- Bi2Ge2O7 (Fd-3m), +2.4% uniaxial strain along [001], other dimensions held: PET-OMAD-S+D3(BJ) (machine-learned potential) energy relative to the unstrained cell 6.055 meV/atom, uniaxial stress, positive in tension 6.768 GPa
- Y3Ni2Ag3 (P-62m), +2% biaxial strain in the (0001) plane: GGA-PBEsol energy relative to the unstrained cell 6.542 meV/atom, mean in-plane stress, positive in tension 2.403 GPa
- CoPtNi2Si4 (I4mm), -1.2% biaxial strain in the (001) plane: MACE-MPA-0 (machine-learned potential) energy relative to the unstrained cell 2.513 meV/atom, mean in-plane stress, positive in tension -2.776 GPa
- BiAs2InSe2Te4 (Pm), -3% biaxial strain in the (001) plane: rev-vdW-DF2 energy relative to the unstrained cell 11.97 meV/atom, mean in-plane stress, positive in tension -2.270 GPa
- BaSr2Ti3O9 (P-3m1), +1.6% uniaxial strain along [11-20]: SevenNet-0 (machine-learned potential) energy relative to the unstrained cell 2.444 meV/atom, uniaxial stress, positive in tension 3.888 GPa
- Si6CSn4Ge (P1), -1.5% biaxial strain in the (010) plane, other dimensions held: PET-MAD-S 1.6 (machine-learned potential) energy relative to the unstrained cell 5.918 meV/atom, mean in-plane stress, positive in tension -2.888 GPa
- Fe3PtNi4 (C2/m), -4.5% biaxial strain in the (010) plane, other dimensions held: EAM (force field) energy relative to the unstrained cell 58.46 meV/atom, mean in-plane stress, positive in tension -20.75 GPa
- ZrSiO4 (I4_1/amd), +2% biaxial strain in the (110) plane, other dimensions held: rigid-ion Morse (force field) energy relative to the unstrained cell 14.40 meV/atom, mean in-plane stress, positive in tension 10.06 GPa
- WMo2S2Se4 (Cm), -3.6% biaxial strain in the (001) plane, other dimensions held: GFN1-xTB (tight binding) (remark: doubtful: it relaxed to a cell whose proportions differ from the given one's by over 8%) energy relative to the unstrained cell 23.84 meV/atom, mean in-plane stress, positive in tension -6.523 GPa
- AlB2-type CrB2, +2% biaxial strain in the (0001) plane, other dimensions held: HSE (remark: doubtful) energy relative to the unstrained cell 14.22 meV/atom, mean in-plane stress, positive in tension 13.61 GPa
- Sr2RuAlO6 (Fm-3m), -1% biaxial strain in the (001) plane: MACE-MPA-0 (machine-learned potential) (remark: not the ground state) energy relative to the unstrained cell 1.995 meV/atom, mean in-plane stress, positive in tension -2.761 GPa
- α-WCl6, +4.5% shear strain between [1-100] and [11-20]: r2SCAN+D3(BJ) energy relative to the unstrained cell 1.226 meV/atom, shear stress 0.341 GPa
- Mn5Si3 (P63/mcm), -0.5% biaxial strain in the (0001) plane: r²SCAN energy relative to the unstrained cell 1.104 meV/atom, mean in-plane stress, positive in tension -2.752 GPa
- Hg2Cd3Se4Te (Imm2), +1% biaxial strain in the (100) plane: Stillinger-Weber (force field) energy relative to the unstrained cell 1.571 meV/atom, mean in-plane stress, positive in tension 0.865 GPa
- In5P2As3 (I-4m2), +1.6% biaxial strain in the (110) plane, other dimensions held: PET-OMat-S (machine-learned potential) energy relative to the unstrained cell 5.005 meV/atom, mean in-plane stress, positive in tension 1.704 GPa
- K4NiPdS4 (C2/m), -1.2% biaxial strain in the (001) plane: GGA-PBEsol energy relative to the unstrained cell 1.368 meV/atom, mean in-plane stress, positive in tension -0.731 GPa
- rutile SnO2, +1.5% shear strain between [110] and [001]: HSE energy relative to the unstrained cell 0.852 meV/atom, shear stress 1.512 GPa
- ZnTe (P6_422), -2% biaxial strain in the (10-10) plane: MACE-MPA-0 (machine-learned potential) energy relative to the unstrained cell 6.540 meV/atom, mean in-plane stress, positive in tension -2.014 GPa
- Cs6TeSO8F2 (F-43m), -1.5% biaxial strain in the (111) plane: r²SCAN energy relative to the unstrained cell 1.956 meV/atom, mean in-plane stress, positive in tension -0.693 GPa
- Cu2CdGeTe4 (I-4), -4.5% biaxial strain in the (001) plane: r²SCAN energy relative to the unstrained cell 25.46 meV/atom, mean in-plane stress, positive in tension -3.263 GPa
- ZnSiP2 (Pna2_1), +1.5% uniaxial strain along [100]: MACE-MPA-0 (machine-learned potential) energy relative to the unstrained cell 1.454 meV/atom, uniaxial stress, positive in tension 1.571 GPa
- In3Al4AsBi6 (R3m), -0.8% uniaxial strain along [0001]: r²SCAN energy relative to the unstrained cell 0.498 meV/atom, uniaxial stress, positive in tension -0.589 GPa
- In6AlP5Sb2 (R3m), -1.2% biaxial strain in the (0001) plane: r²SCAN energy relative to the unstrained cell 3.248 meV/atom, mean in-plane stress, positive in tension -1.578 GPa
- SiP2O6F2 (P-3), +1.5% biaxial strain in the (0001) plane, other dimensions held: r2SCAN+D3(BJ) energy relative to the unstrained cell 1.658 meV/atom, mean in-plane stress, positive in tension 2.363 GPa
- ScNbO4 (Cmmm), +1.6% uniaxial strain along [100]: SevenNet-l3i5 (machine-learned potential) energy relative to the unstrained cell 3.954 meV/atom, uniaxial stress, positive in tension 6.323 GPa
- ZrTaSTe3 (P3m1), -3% biaxial strain in the (0001) plane: optB88-vdW (remark: doubtful) energy relative to the unstrained cell 16.84 meV/atom
- La4As2SSe2 (C2/m), +2% uniaxial strain along [010], other dimensions held: CHGNet 0.3.0 (machine-learned potential) energy relative to the unstrained cell 2.955 meV/atom, uniaxial stress, positive in tension 1.520 GPa
- Sn3Ge2 (Cm), +1.2% shear strain between [100] and [010]: GFN1-xTB (tight binding) energy relative to the unstrained cell -1.080 meV/atom, shear stress 0.174 GPa
- RuO4 (C2/c), +2% biaxial strain in the (001) plane: rev-vdW-DF2 energy relative to the unstrained cell 0.210 meV/atom, mean in-plane stress, positive in tension 0.440 GPa
- Mg2Ti4CN (P-3m1), -2% uniaxial strain along [0001]: PET-OMAD-S (machine-learned potential) energy relative to the unstrained cell 2.738 meV/atom, uniaxial stress, positive in tension -3.089 GPa
- Ba4SnGe3O12 (P1), -2% biaxial strain in the (001) plane: r²SCAN (remark: doubtful: two programs disagree under PBEsol) energy relative to the unstrained cell 5.244 meV/atom
- Na2CrO4 (R-3), -0.5% biaxial strain in the (0001) plane: GGA-PBEsol energy relative to the unstrained cell 0.159 meV/atom, mean in-plane stress, positive in tension -0.331 GPa